DFT results

With MS0, we obtain for FeMnCsO₆ (P3̄1m) (remark: not the ground state; doubtful: it includes the strain energy of another functional's geometry) a ΔHf of -1.37 eV atom⁻¹.
With SevenNet-l3i5 (machine-learned potential), we obtain for TaAg5 (P4/mmm) a ΔHf of 0.13 eV atom⁻¹.